First-principles data

With PBE, we obtain for zinc-blende SiC a ΔE relative to P3m1 of -227.0 meV per atom.